Calculated properties

[PBE] cubic Laves phase SrPd2: average DOS within approximately ±0.4 eV of the Fermi level = 0.441 states/eV per atom
[optB88-vdW] Hf2PtNiGe2 [P-4m2], nickel-site silver (Ag_Ni), site fraction 1/4 (remark: doubtful: it includes the strain energy of another functional's geometry): substitutional energy = 2.42 eV
[TPSS] SnPb3Se4 [Pm-3m]: PbSe–SnSe mixing energy (Fm-3m endmembers as reference) = 5.066 meV per atom
[PBEsol] Zr, (10-10)-oriented film, ca. 11 Å thick, outermost zirconium exchanged for tantalum: WF = 4.14 eV
[PBE+D3(BJ)] ordered InSe0.75S0.25 [P3m1], indium-site mercury (Hg_In) (site 3 of 4), site fraction 1/16 (remark: doubtful: the moment doesn't fit the electron count, so bands are partly filled on this k-mesh): computed E_LUMO − E_HOMO = 0.000 eV
[PET-OMat-S (machine-learned potential)] Si6Sn5Ge [Cm]: bulk modulus = 55 GPa
[PBE] MgZn2S2Se [I-4m2], (100) face, 4.0 Å slab: surface energy per unit area = 0.33 J/m²
[vdW-DF-cx] ordered W0.5Mo0.5S2 [Cm] (remark: doubtful: it includes the strain energy of another functional's geometry): heat of formation = -1.07 eV/atom
[PBE] InGaP2 [P3m1], Cd substituting for Ga (site 3 of 3), 16.7% Cd: unit-cell parameter a = 4.058 angstrom, lattice constant c = 20.21 angstrom, mean dopant–neighbour distance over the 4 closest atoms = 2.579 angstrom, relative change in volume per atom = 1.668 %
[HSE06+D4] InGaAsBi [R3m], (11-20) surface, 8.8 Å film: computed Eg = 1.10 eV
[PBE] Hf2Zr2TiN5 [R-3m], B substituting for N (next to 3 Hf and 3 Zr), 6.67% B: average DOS within approximately ±0.4 eV of the Fermi level = 0.339 states/eV per atom
[PBE+D3(BJ)] Hf2ZrSe6 [R-3]: atomic volume = 24.3 Å³ per atom
[HSE06@PBE] C [Ia-3], (001) face, hydrogen-terminated film, 6.7 Å thick: E_vac − E_CBM = 0.82 eV
[rev-vdW-DF2] ordered MoSe0.5Te1.5 [P3m1], neutral selenium vacancy (V_Se), simulation box of 24 atoms: average nearest-neighbor outward relaxation at the defect site = -0.026 angstrom, largest host-atom relaxation distance = 0.035 angstrom
[PBEsol] smithsonite (ZnCO3) [R-3c], neutral C vacancy, 40-atom cell, from the pure elements: formation enthalpy = 9.77 eV
[PET-OMat-S (machine-learned potential)] In2BPSb2 [P3m1], (11-20) surface, 6.3 Å film: surface energy per unit area = 0.26 J/m²